Calculated properties

DFT (PBEsol) gives ZnIn$_{2}$ in Cmmm, orthorhombic an enthalpy of formation of 0.11 eV/atom.
hybrid DFT (HSE06) gives CaAg2SiSe4 in I222 a length of lattice vector a of 7.038 angstrom, a cell parameter along the b axis of 7.352 angstrom, a cell parameter along the c axis of 7.710 angstrom, a crystal density of 4.992 g/cm³, a mean NN distance of 2.448 angstrom and a mean nearest-neighbor distance d$_{NN}$(Se) of 2.281 angstrom.
DFT (r2SCAN) gives Mg$_{2}$Hg$_{3}$Se$_{3}$Te$_{2}$ in R3m, rhombohedral a lowest Γ-point phonon frequency excluding acoustic modes (imaginary reported as negative) of 15.78 cm^-1.
DFT (r2SCAN) gives SrCaAl$_{4}$O$_{8}$ in Pm, monoclinic an enthalpy of formation of -3.29 eV/atom.